Computed values

Within DFT-r2SCAN, an unsaturated bond on a Si atom bonded to three O atoms, close to the interface of SiO₂ on Si₀.₅Ge₀.₅(001) strained to match Si (3.6 Å into the amorphous SiO2 from interface 2, total charge 0, reaction: Si• + NH3 → Si-NH2 + H) (remark: one path at one site in one model; the bonds that change differ from those named; an end point may not be fully relaxed; more than one step, with one saddle converged; the products have a lower arrangement; only H's modes are counted; not checked against measurements) is found to have a ΔZPE of the forward barrier for H of -0.262 eV, a zero-point energy correction to the forward activation energy, with deuterium of -0.185 eV, a zero-point shift of the backward barrier, protium of 0.037 eV, a zero-point correction to the reverse barrier with deuterium of 0.026 eV, a zero-point energy of the products minus that of the reactants, with hydrogen of -0.299 eV and a ZPE correction to the reaction energy (D) of -0.211 eV.

an unsaturated bond on a Si atom bonded to three other Si atoms, close to the interface of HfSiO₄ on Si(001) (0.6 Å into the Si from interface 1, the upper (001) face of Si against HfSiO4, total charge -1, reaction: Si-H + H in a bond of the channel → bare Si + H2) was studied in DFT-r2SCAN (remark: one path at one site in one model; the bonds that change differ from those named; only H's modes are counted; the same calculation in HSE06 missed its lab check), where its ΔZPE of the forward barrier for H equals -0.138 eV, its zero-point energy correction to the forward activation energy, with deuterium equals -0.098 eV, its zero-point shift of the backward barrier, protium equals -0.105 eV, its zero-point correction to the reverse barrier with deuterium equals -0.074 eV, its zero-point energy of the products minus that of the reactants, with hydrogen equals -0.033 eV and its ZPE correction to the reaction energy (D) equals -0.023 eV.